Computed values

formula	space group	system	functional	remark	result
Y3Sc5S8	R-3m	Bi substituting for Sc (site 1 of 3), 1 in 10	r²SCAN	-	a 7.753 Å; cell length c 18.48 Å; ΔV_atom/V_atom 4.753 %
HfSnPtS2Se4	Cm	-	MACE-MPA-0+D3(BJ) (machine-learned potential)	-	K_0 39 GPa
Co3Rh	P63/mmc	neutral interstitial C atom (C_i), 24-atom host supercell, Co-rich regime	r²SCAN	-	formation enthalpy 1.03 eV
SnFeNbLi	F-43m	Co at the Fe position (CoFe), 1 out of 8	PBEsol	doubtful: the moment doesn't fit the electron count, so bands are partly filled on this k-mesh	theoretical widest band gap in the vicinity of the Fermi level 0.622 eV; theoretical energy separation between the highest filled and lowest empty states 0.000 eV